Simulation summary

PBE predicts that Fe3RhN (space group Pm-3m) (-0.8% equibiaxial strain in (111)) (remark: doubtful) has a mean atomic volume of 11 Å3/atom.
HSE06@PBE predicts that AlTaO4 (space group Cmc21) (+2.25% biaxial strain in the (001) plane) has a computed direct gap Eg,dir of 4.553 eV.
LDA predicts that Ta5TiC6 (space group C2/m) (+2.4% equibiaxial strain in (001)) has a N(E) within ~0.4 eV of EF of 0.317 states/eV per atom.
PBEsol predicts that rock-salt rubidium chloride (space group Fm-3m) has a computed E_gap of 4.8 eV. When it is measured, the band gap is 8.2 eV (rocksalt, 80 K, direct, Γ15(3/2)-Γ1 interband threshold, optical absorption).
HSE03 gives a 2D form of chromium germanium telluride (at the lattice parameters of CrSiTe3) a largest atomic spin magnetic moment of 3.361 μ_B.
r²SCAN gives rock-salt PbSe (space group Fm-3m) (-1% biaxial strain in the (001) plane) (remark: without LO-TO splitting) a maximum zone-center phonon frequency (no LO-TO splitting) of 47 cm^-1. As measured, unstrained PbSe (Fm-3m) has a zone-centre TO phonon of 44 cm⁻¹ (300 K).
PBEsol gives NiCdGa4Bi4 (space group C222) (at 1.5 GPa) a mean atomic volume of 23 Å3/atom.
PET-OMat-S (machine-learned potential) gives Ac2ZnHg (space group Fm-3m) a B0 of 41 GPa.
PBE+D4 predicts that Ga4AlAsPSb3 (space group Cm) (remark: doubtful: it includes the strain energy of another functional's geometry) has a formation energy of -0.2 eV per atom.
PBE gives CoAgAlSb (space group Pmn2_1) a N(E) within ~0.2 eV of EF of 0.556 states/eV per atom.
MACE-MPA-0 (machine-learned potential) gives RuIrNiSi6 (space group Imm2) a lowest ω_opt(Γ) (< 0 if imaginary) of 61.51 cm^-1.
PET-MAD-S 1.6 (machine-learned potential) predicts that ScInN2 (space group Pmmn) has an isotropic shear modulus μ (Hill approximation) of 117.2 GPa, a VRH Young's modulus of 292.2 GPa, a ν (Hill average) of 0.247, a longitudinal sound velocity vl (polycrystalline) of 7.304 km/s, a transverse acoustic velocity vT in polycrystalline form of 4.235 km/s and a Debye temperature (elastic) of 612.4 K.
PBE gives Ba2BiTaO6 (space group Pmm2) (remark: doubtful: it includes the strain energy of another functional's geometry) a formation energy of -2.5 eV per atom.
PBEsol gives strontium sulfide (space group Fm-3m) (at the lattice parameters of CaS) a mean nearest-neighbor separation of 2.819 Å and an average Sr-site bond length (6 nearest neighbors) of 2.819 Å.
RPBE gives HfMoCN (space group R3m) a computed E_gap of 0.0 eV.
SCAN gives PtCoO2 delafossite (remark: doubtful: it includes the strain energy of another functional's geometry) a formation energy of -1.2 eV per atom.
PET-OMat-S (machine-learned potential) gives Pt4GeSi3 (space group Pm) (remark: without LO-TO splitting) a maximum zone-center phonon frequency (no LO-TO splitting) of 392 cm^-1.
r²SCAN gives Hf2ZrTiO8 (space group R3m) a unit-cell parameter a of 3.555 Å, a c-axis lattice parameter of 34.36 Å, a ρ_calc of 8.267 g cm⁻³ and a mean nearest-neighbor separation of 2.131 Å.
PBEsol gives GeSc2SeTe3 (space group Imm2) (under uniaxial strain of +3% in the [001] direction) a maximum first-shell Se–neighbour separation r_max of 2.859 Å and an average Poisson strain of -0.269 %.
PET-OMat-S+D3(BJ) (machine-learned potential) gives HfZrS2Se2 (space group Pm) a mean atomic volume of 23 Å3/atom.
PET-OMat-S (machine-learned potential) gives YRu2P2 (space group I4/mmm) (under uniaxial strain of -2% in the [001] direction) an E(ε) − E(0) of 4.407 meV atom⁻¹ and an axial stress under uniaxial loading (tensile positive) of -4.492 GPa.
PBE0@PBE gives a 2D form of SnSSe (remark: doubtful) an electron affinity of 4.8 eV.
PBE+U predicts that RbFeCrF6 (space group Imma) has a unit-cell parameter a of 7.318 Å, a length of lattice vector b of 7.518 Å and a c-axis lattice parameter of 10.62 Å.
GLLB-SC predicts that cubic CsSnBr3 (space group Pm-3m) (-1% biaxial strain in the (110) plane) has a computed direct gap Eg,dir of 1.004 eV.